First-principles data

Ca8Pd7ThF48 in R-3 by r²SCAN => magnetic moment 0.00 μB per atom